First-principles data

Within r2SCAN meta-GGA, an O atom (bonded to 3 In and 1 Ga; 3.12 Å from the defect) at interstitial H (charge +1; as a hydroxyl; nearest metals In at 2.5 Å, In at 2.7 Å, In at 2.9 Å, In at 3.0 Å and In at 3.1 Å) in amorphous indium-gallium oxide (3:1 In:Ga) (remark: such values missed their lab check; a learned potential made the glass) is found to have a C_Q (e²qQ/h) of ¹⁷O of 1.66 MHz and an asymmetry parameter of the nuclear quadrupole interaction of 0.44.
Within LAK on r²SCAN geometries, an O atom (bonded to 2 In and 2 Zn; 3.23 Å from the defect) at an O vacancy (charge 0; the missing O was bonded to 1 In, 1 Ga and 1 Zn; nearest metals Ga at 1.4 Å, Zn at 1.6 Å, In at 2.1 Å, Zn at 3.3 Å and Zn at 3.4 Å) in amorphous 5:1:3 indium-gallium-zinc oxide (remark: such values missed their lab check; a learned potential made the glass) is found to have a C_Q (e²qQ/h) of ¹⁷O of -1.50 MHz.
Within LAK on r²SCAN geometries, an O atom (bonded to 1 In and 2 Ga; 2.83 Å from the defect) at an O vacancy (charge +2; the missing O was bonded to 3 Ga and 1 Zn; nearest metals Ga at 2.1 Å, Ga at 2.3 Å, Ga at 2.3 Å, Zn at 2.4 Å and Ga at 3.0 Å) in amorphous 1:3:2 indium-gallium-zinc oxide (remark: such values missed their lab check; a learned potential made the glass) is found to have a C_Q (e²qQ/h) of ¹⁷O of 5.15 MHz.
Within LAK on r²SCAN geometries, an O atom (bonded to 3 In and 1 Zn; 3.71 Å from the defect) at interstitial H (charge +1; as a hydroxyl; nearest metals In at 2.6 Å, In at 2.7 Å, In at 2.8 Å, In at 2.9 Å and In at 3.1 Å) in amorphous indium-zinc oxide (5:1 In:Zn) (remark: such values missed their lab check; a learned potential made the glass) is found to have a C_Q (e²qQ/h) of ¹⁷O of 2.93 MHz.
An O atom (bonded to 2 Ga and 1 Zn; 3.74 Å from the defect) at an O vacancy (charge +2; the missing O was bonded to 2 In and 2 Zn; nearest metals In at 2.4 Å, In at 2.4 Å, Zn at 2.6 Å, Zn at 3.4 Å and Zn at 3.5 Å) in amorphous 2:1:3 indium-gallium-zinc oxide was studied in LAK on r²SCAN geometries (remark: such values missed their lab check; a learned potential made the glass), where its C_Q (e²qQ/h) of ¹⁷O equals -4.00 MHz.
An O atom (bonded to 2 In, 1 Ga and 1 Zn; 2.88 Å from the defect) at an O vacancy (charge 0; the missing O was bonded to 1 In and 2 Ga; nearest metals Ga at 1.6 Å, In at 1.7 Å, Ga at 2.2 Å, Zn at 2.9 Å and In at 3.1 Å) in amorphous In-Ga-Zn oxide (In:Ga:Zn = 2:3:1) was studied in HSE06 on r²SCAN geometries (remark: such values missed their lab check; a learned potential made the glass; the sign means little, as η is near 1), where its C_Q (e²qQ/h) of ¹⁷O equals 2.18 MHz.
An O atom (bonded to 3 Ga; 3.71 Å from the defect) at interstitial H (charge -1; as H on metal; nearest metals Ga at 1.6 Å, Ga at 2.3 Å, Ga at 2.8 Å, Ga at 2.9 Å and Zn at 3.0 Å) in amorphous gallium-zinc oxide (5:1 Ga:Zn) was studied in LAK on r²SCAN geometries (remark: such values missed their lab check; a learned potential made the glass; usually not the lowest form at this charge), where its C_Q (e²qQ/h) of ¹⁷O equals 5.82 MHz.
Within r2SCAN meta-GGA, an O atom (bonded to 4 In; 3.22 Å from the defect) at an O vacancy with one H 3.4 Å away (charge -1; as H on metal; the missing O was bonded to 3 In and 1 Zn; the metals nearest to the vacant site are Zn at 1.6 Å, In at 1.9 Å, In at 1.9 Å, In at 2.8 Å and In at 3.4 Å) in amorphous indium-zinc oxide (1:1 In:Zn) (remark: such values missed their lab check; a learned potential made the glass; it may ionize in a larger cell; metals trap two of the electrons, and in HSE06 such forms are almost never as stable as charge +1) is found to have a C_Q (e²qQ/h) of ¹⁷O of 0.95 MHz and an asymmetry parameter of the nuclear quadrupole interaction of 0.66.